Calculated properties

When Fe$_{5}$AlS$_{8}$ (F$\bar{4}$3m) (double counting: fixed, bands: r2scan, kelvin: 600, wavelength: 5000) is calculated with r²SCAN+DMFT at 600 K with no U on the anions and a fixed double counting, the paramagnetic gap from the DMFT optics calculation is 0.0 eV, the DMFT-calculated reflectivity R at λ = 5000 nm is 61 %, the DMFT absorption coefficient at 5000 nm is 9.9 per μm, the DMFT optical spectral weight below 0.5 eV relative to band theory is 99 %, the solar absorptance α$_{s}$ of the smooth metallic surface (DMFT) is 51 % and the DMFT luminous transmittance of a 10 nm thick metallic film is 30 %.